At the RPBE on r2SCAN geometries level, molybdenum substituting for titanium in titanium disilicide (TiSi2) (space group #63) (chemical potentials bounded by the elemental phases or spontaneous vacancy formation, competing compounds not considered) (remark: not checked against measurements) shows a dissolution energy of Mo from bulk Mo (Ti-rich) of 1.03 eV and a dissolution energy of Mo from bulk Mo (Si-rich) of -0.35 eV. According to RPBE on r2SCAN geometries, substitutional titanium in aluminium (Al) (space group #225) (remark: not checked against measurements) has a Ti defect formation energy (reference: elemental bulk Ti) of -0.97 eV. At the HSE06 on r2SCAN geometries level, an extra Bi atom in hydrogenated amorphous silicon nitride (SiN:H) with 20% H (charge +2, Fermi level at mid-gap, mean over cells' lowest sites) (remark: not checked against measurements; the glass is a bond-switching model; the guest binds to a flaw of the glass in some cells) shows an E_sol (ref. free Bi atom) of 1.34 eV. At the r2SCAN level, gallium substituting for nitrogen in Ti2CN (space group #141) (alloy with ordered site occupancies) (remark: not checked against measurements) shows a heat of solution of gallium (references: bulk Ga, N2) of 6.89 eV.